Crystal & System & Functional & Remark & Result \\
\hline
SiMe3Cl adsorbed on Si(100)-(2×1), with one F on each dimer atom & coverage 0.85 per nm², intact & RPBE-D3//r²SCAN+rVV10 & not checked against measurements & ΔE$_{ads}$ (negative means binding) -0.33 eV \\
atomic I adsorbate/Ir(111) system & - & optB88-vdW//rev-vdW-DF2 & the same calculation in rev-vdW-DF2 missed its lab check & binding energy to the surface (negative if bound) -3.02 eV; ΔE$_{form}$ (ref. HI(g) and H$_2$(g)) -1.94 eV \\
SiCl$_4$ adsorbed at the bare (001) face of β-Mo$_2$N & adsorbed without dissociation, 0.69/nm² & rev-vdW-DF2 & the same calculation in r2SCAN+rVV10 missed its lab check; partly dissociated, with a bond stretched by over 18%; the surface is metastable, as it has a lower form; at best metastable, as a reacted form is lower in r2SCAN+rVV10 & ΔE$_{ads}$ (negative means binding) -2.14 eV \\
HI adsorbed on Si-terminated hexagonal MoSi2(10-11) & - & r²SCAN+rVV10//rev-vdW-DF2 & the same calculation in rev-vdW-DF2 missed its lab check; some starts fell apart, so it may be short-lived & binding energy to the surface (negative if bound) -0.32 eV \\
Ru(C6H6)(chd) adsorbed on Ru(0001) precovered with 1.3 C6H6 per nm² & 1.59 nm² cell, chd: 1,3-cyclohexadiene & rev-vdW-DF2 & this method missed its lab check on clean surfaces & binding energy to the surface (negative if bound) -1.24 eV; adsorption energy difference from the bare surface (positive if weaker) 0.52 eV \\
Mo(CO)6 on clean Pt(111) & molecularly adsorbed at 0.94 per nm² & rev-vdW-DF2 & the same calculation in r2SCAN+rVV10 missed its lab check; at best metastable, as a reacted form is lower in r2SCAN+rVV10 & ΔE$_{ads}$ (negative means binding) -2.37 eV \\
CO adsorbed on amorphous SiO2 with 4.1 Si-CH3 per nm² & coverage 0.69 per nm², intact & r²SCAN+rVV10 & not checked against measurements; one small patch, and a learned potential made the glass & ΔE$_{ads}$ (negative means binding) -0.21 eV \\
amorphous Ta$_2$O$_5$ bearing 4.7 OH per nm², with adsorbed SiH$_4$ & adsorbed without dissociation, 0.79/nm² & rev-vdW-DF2//r²SCAN+rVV10 & not checked against measurements; one small patch, and a learned potential made the glass; the surface is metastable, as it has a lower form & ΔE$_{ads}$ (negative means binding) -0.33 eV \\
trimethyl(pyrrolidino)silane adsorbed on bare Cu2O(111) & coverage 0.81 per nm², intact & r²SCAN+rVV10 & not checked against measurements & ΔE$_{ads}$ (negative means binding) -1.65 eV \\
freestanding monolayer h-BN with adsorbed H$_2$O & adsorbed without dissociation, 0.74/nm² & RPBE-D3//r²SCAN+rVV10 & not checked against measurements & ΔE$_{ads}$ (negative means binding) -0.14 eV \\
TiN(111) with 1 ML O on the next N sites, H on 1/3 of the O, and adsorbed H$_2$S & adsorbed without dissociation, 1.08/nm² & RPA@PBEsol//r²SCAN+rVV10 & not checked against measurements; an idealized termination & ΔE$_{ads}$ (negative means binding) -0.38 eV \\
SiH$_3$ on clean NiAl(110) & adsorbed without dissociation, 1.08/nm² & r²SCAN+rVV10 & this method missed its lab check & ΔE$_{ads}$ (negative means binding) -2.77 eV \\
trifluoroacetylacetone (enol) adsorbed on hydroxylated monoclinic ZrO2(-111), with 4.5 bridging OH per nm² & adsorbed without dissociation, 0.75/nm² & rev-vdW-DF2//r²SCAN+rVV10 & not checked against measurements; at best metastable, as a reacted form is lower in r2SCAN+rVV10; a bond of the surface opens & ΔE$_{ads}$ (negative means binding) -1.35 eV \\
CF2 adsorbed on hydroxylated wurtzite ZnO(10-10), with 3.0 terminal OH, 3.0 bridging OH and 3.0 H2O per nm² & coverage 0.75 per nm², intact & HSE06-D3//r²SCAN+rVV10 & not checked against measurements; at best metastable, as a reacted form is lower in r2SCAN+rVV10; a bond of the surface opens & ΔE$_{ads}$ (negative means binding) -1.81 eV \\
COS adsorbed on monolayer MoS$_2$ (freestanding) & adsorbed without dissociation, 0.72/nm² & HSE06-D3//r²SCAN+rVV10 & not checked against measurements & ΔE$_{ads}$ (negative means binding) -0.33 eV \\
C$_2$H$_6$ adsorbed on the Ni (111) facet & - & r²SCAN+rVV10//rev-vdW-DF2 & the same calculation in rev-vdW-DF2 missed its lab check & binding energy to the surface (negative if bound) -0.30 eV; ΔE$_{form}$ (ref. CH$_4$(g) and H$_2$(g)) 0.50 eV \\